AuCu<sub>3</sub>Rh<sub>2</sub>La<sub>4</sub> (No. 8), +2% isotropic strain within the (001) plane by PBEsol -> cell length a 10.43 Å, b-axis lattice constant 4.097 Å, c-axis length 11.10 Å, ρ<sub>calc</sub> 8.629 g cm⁻³, mean nearest-neighbour distance 2.706 Å, shortest La nearest-neighbour distance 2.861 Å